formula & case & method & remark & result \\
\hline
CH$_3$O overlayer on Mo(110) & lateral cell area: 1.12 nm² & r2SCAN+rVV10//rev-vdW-DF2 & the surface itself rearranges; at best metastable in rev-vdW-DF2; a forced packing, past saturation & mean formation energy per adsorbate (13.4 per nm², against CH4(g), H2O(g) and H2(g)) 0.73 eV \\
cyclopentadienyl adsorbates on ruthenium (10$\bar{1}$5) & lateral cell area: 1.69 nm² & r2SCAN+rVV10//rev-vdW-DF2 & not checked against measurements; a forced packing, past saturation & mean formation energy per adsorbate (4.7 per nm², against CH4(g) and H2(g)) 5.38 eV \\
layer of adsorbed CH$_3$C on Si/Ti-terminated C54-phase TiSi$_2$(131) (lattice parameters a < b < c) & lateral cell area: 1.11 nm² & optB88-vdW//rev-vdW-DF2 & not checked against measurements & mean formation energy per adsorbate (8.1 per nm², against CH4(g) and H2(g)) 1.61 eV; mean formation energy per adsorbate (9.0 per nm², against CH4(g) and H2(g)) 1.81 eV; mean formation energy per adsorbate (10.0 per nm², against CH4(g) and H2(g)) 1.99 eV \\
F adatoms on the mixed Ru–Si-terminated (110) surface of CsCl-type RuSi & lateral cell area: 0.97 nm² & r2SCAN+rVV10//rev-vdW-DF2 & not checked against measurements; the surface itself rearranges; may be far too high, as forms that rebuild the surface were set aside & mean formation energy per adsorbate (16.5 per nm², against F2(g)) -3.52 eV \\
adlayer of acac on Al-terminated θ-CuAl2(001) & 1.46 nm² cell, acac: acetylacetonate & RPBE//rev-vdW-DF2 & not checked against measurements; the surface itself rearranges; lies above a mixture of thinner and denser layers in rev-vdW-DF2 & mean formation energy per adsorbate (2.1 per nm², against CH4(g), H2O(g) and H2(g)) 4.82 eV \\
adlayer of OH on the Si termination of CoSi$_2$(111) & lateral cell area: 1.12 nm² & rev-vdW-DF2 & not checked against measurements; the surface itself rearranges; lies above a mixture of thinner and denser layers in rev-vdW-DF2; the thin slab's top layer has slid & mean formation energy per adsorbate (5.4 per nm², against H2O(g) and H2(g)) -0.94 eV; mean formation energy per adsorbate (8.1 per nm², against H2O(g) and H2(g)) -1.03 eV; mean formation energy per adsorbate (9.9 per nm², against H2O(g) and H2(g)) -0.98 eV \\
Al$_3$Sc(111) (Al/Sc termination) with an N,N'-dimethylacetamidinate adlayer & 2.03 nm² cell, Me-amd: N,N'-dimethylacetamidinate & optB88-vdW//rev-vdW-DF2 & not checked against measurements; a forced packing, past saturation & mean formation energy per adsorbate (4.4 per nm², against CH4(g), NH3(g) and H2(g)) 3.70 eV \\
adsorbed Pt atoms on the Si-terminated PtSi(011) facet (b < a < c setting) & lateral cell area: 1.58 nm² & rev-vdW-DF2 & not checked against measurements; the surface itself rearranges; at best metastable in rev-vdW-DF2; lies above a mixture of thinner and denser layers in rev-vdW-DF2 & mean formation energy per adsorbate (5.1 per nm², against Pt(s)) 0.16 eV \\
BH overlayer on Rh(111) & lateral cell area: 1.01 nm² & rev-vdW-DF2 & - & mean formation energy per adsorbate (1.0 per nm², against BH3(g) and H2(g)) -1.96 eV; mean formation energy per adsorbate (4.0 per nm², against BH3(g) and H2(g)) -1.98 eV; mean formation energy per adsorbate (6.0 per nm², against BH3(g) and H2(g)) -1.98 eV; mean formation energy per adsorbate (7.9 per nm², against BH3(g) and H2(g)) -1.97 eV; mean formation energy per adsorbate (9.9 per nm², against BH3(g) and H2(g)) -1.98 eV; mean formation energy per adsorbate (11.9 per nm², against BH3(g) and H2(g)) -1.97 eV \\
an adlayer of Cp on Co/Si-terminated CoSi(100) & 1.56 nm² cell & optB88-vdW//rev-vdW-DF2 & not checked against measurements & mean formation energy per adsorbate (5.1 per nm², against CH4(g) and H2(g)) 5.80 eV \\
Ni* on Ni/Si-terminated NiSi(111) & lateral cell area: 1.16 nm² & r2SCAN+rVV10//rev-vdW-DF2 & not checked against measurements & mean formation energy per adsorbate (0.9 per nm², against Ni(s)) -0.51 eV; mean formation energy per adsorbate (2.6 per nm², against Ni(s)) -0.54 eV; mean formation energy per adsorbate (5.2 per nm², against Ni(s)) -0.30 eV; mean formation energy per adsorbate (7.8 per nm², against Ni(s)) -0.21 eV \\
Si-adsorbed δ-Ni$_2$Si(100) (Ni termination, axis order b < a < c) & lateral cell area: 1.05 nm² & RPBE//rev-vdW-DF2 & not checked against measurements & mean formation energy per adsorbate (15.3 per nm², against SiH4(g) and H2(g)) -0.23 eV \\
an adlayer of Cp on Si-terminated hexagonal MoSi2(10-11) & 1.78 nm² cell & RPBE//rev-vdW-DF2 & not checked against measurements; the surface itself rearranges & mean formation energy per adsorbate (2.2 per nm², against CH4(g) and H2(g)) 7.05 eV; mean formation energy per adsorbate (2.8 per nm², against CH4(g) and H2(g)) 7.12 eV; mean formation energy per adsorbate (3.4 per nm², against CH4(g) and H2(g)) 7.12 eV; mean formation energy per adsorbate (3.9 per nm², against CH4(g) and H2(g)) 7.23 eV; mean formation energy per adsorbate (4.5 per nm², against CH4(g) and H2(g)) 7.41 eV; mean formation energy per adsorbate (5.6 per nm², against CH4(g) and H2(g)) 7.98 eV \\
adlayer of C$_2$H$_5$ on the Al termination of Al$_3$Ti(110) & lateral cell area: 1.4 nm² & optB88-vdW//rev-vdW-DF2 & not checked against measurements; the surface itself rearranges; at best metastable in rev-vdW-DF2; may be far too high, as forms that rebuild the surface were set aside & mean formation energy per adsorbate (7.1 per nm², against CH4(g) and H2(g)) 1.30 eV; mean formation energy per adsorbate (10.0 per nm², against CH4(g) and H2(g)) 2.04 eV \\
adlayer of ScCp on Sc/Si-terminated ScSi(010) (axes c < a < b) & lateral cell area: 1.6 nm² & r2SCAN+rVV10//rev-vdW-DF2 & not checked against measurements & mean formation energy per adsorbate (0.6 per nm², against Sc(s), CH4(g) and H2(g)) 5.07 eV; mean formation energy per adsorbate (4.4 per nm², against Sc(s), CH4(g) and H2(g)) 4.61 eV \\
adlayer of NH on the Si termination of TaSi$_2$(10$\bar{1}$2) & lateral cell area: 1.53 nm² & RPBE//rev-vdW-DF2 & not checked against measurements; the surface itself rearranges; lies above a mixture of thinner and denser layers in rev-vdW-DF2 & mean formation energy per adsorbate (7.9 per nm², against NH3(g) and H2(g)) -0.15 eV \\
adlayer of SiH on the Si termination of NbSi$_2$(10$\bar{1}$2) & lateral cell area: 1.53 nm² & rev-vdW-DF2 & not checked against measurements; the surface itself rearranges & mean formation energy per adsorbate (11.7 per nm², against SiH4(g) and H2(g)) -0.35 eV; mean formation energy per adsorbate (13.7 per nm², against SiH4(g) and H2(g)) -0.23 eV; mean formation energy per adsorbate (14.3 per nm², against SiH4(g) and H2(g)) -0.17 eV \\
an adlayer of MoCp on Si-terminated Mo3Si(110) & 1.35 nm² cell & r2SCAN+rVV10//rev-vdW-DF2 & not checked against measurements & mean formation energy per adsorbate (0.7 per nm², against Mo(s), CH4(g) and H2(g)) 4.88 eV; mean formation energy per adsorbate (1.5 per nm², against Mo(s), CH4(g) and H2(g)) 4.93 eV; mean formation energy per adsorbate (2.2 per nm², against Mo(s), CH4(g) and H2(g)) 4.98 eV; mean formation energy per adsorbate (3.0 per nm², against Mo(s), CH4(g) and H2(g)) 5.39 eV; mean formation energy per adsorbate (4.4 per nm², against Mo(s), CH4(g) and H2(g)) 5.88 eV \\
CH overlayer on Ni(111) & lateral cell area: 0.85 nm² & RPBE//rev-vdW-DF2 & not checked against measurements & mean formation energy per adsorbate (1.2 per nm², against CH4(g) and H2(g)) 1.43 eV; mean formation energy per adsorbate (4.7 per nm², against CH4(g) and H2(g)) 1.44 eV; mean formation energy per adsorbate (7.1 per nm², against CH4(g) and H2(g)) 1.52 eV; mean formation energy per adsorbate (9.4 per nm², against CH4(g) and H2(g)) 1.60 eV; mean formation energy per adsorbate (10.6 per nm², against CH4(g) and H2(g)) 1.71 eV; mean formation energy per adsorbate (11.8 per nm², against CH4(g) and H2(g)) 1.81 eV \\
an adlayer of atomic H on Ir(111) & 1.03 nm² cell & optB88-vdW//rev-vdW-DF2 & - & mean formation energy per adsorbate (1.0 per nm², against H2(g)) -0.47 eV; mean formation energy per adsorbate (3.9 per nm², against H2(g)) -0.46 eV; mean formation energy per adsorbate (5.8 per nm², against H2(g)) -0.45 eV; mean formation energy per adsorbate (7.8 per nm², against H2(g)) -0.44 eV; mean formation energy per adsorbate (9.7 per nm², against H2(g)) -0.43 eV; mean formation energy per adsorbate (11.6 per nm², against H2(g)) -0.42 eV \\
adlayer of CHC on the Si termination of Mo$_5$Si$_3$(110) & lateral cell area: 1.01 nm² & optB88-vdW//rev-vdW-DF2 & not checked against measurements; the surface itself rearranges; lies above a mixture of thinner and denser layers in rev-vdW-DF2 & mean formation energy per adsorbate (6.0 per nm², against CH4(g) and H2(g)) 3.31 eV \\